Simulation summary

At the SevenNet-l3i5 (machine-learned potential) level, rhombohedral Zn2CuIrLu4 [R-3m] shows an enthalpy of formation of -0.52 eV atom⁻¹.
At the LDA level, tetragonal Y6GaB2Pb [P4/mmm] shows an enthalpy of formation of -0.35 eV atom⁻¹.
At the PBEsol level, Pb4Si5Ge3 [P3m1] (remark: doubtful: it includes the strain energy of another functional's geometry) shows an enthalpy of formation of 0.34 eV atom⁻¹.
At the r2SCAN level, triclinic ordered In0.125Ga0.125Al0.75As [P1] (remark: doubtful: it includes the strain energy of another functional's geometry) shows an enthalpy of formation of -0.57 eV atom⁻¹.